CuGa2RhS5 in Cm by r2SCAN+rVV10 → net moment 0.00 μB per atom
Al2BN3 in R3m by r²SCAN → net moment 0.00 μB per atom
fluorite ZrO2 by r2SCAN+rVV10 → net moment 0.00 μB per atom
Ba10Mo10O29 in P4/m by r²SCAN → net moment 0.00 μB per atom